PBE+U predicts that YGeVO5 (P-1) has a calculated gap between filled and empty bands at the mesh's k-points, which can be wider than the band gap (0 if under 0.1 eV) of 1.67 eV. DFT (PBEsol) gives cubic LuH2 a density of states within about 0.2 eV of the Fermi level of 0.191 states/eV per atom and a mean Fermi velocity of 7.243 10⁵ m/s.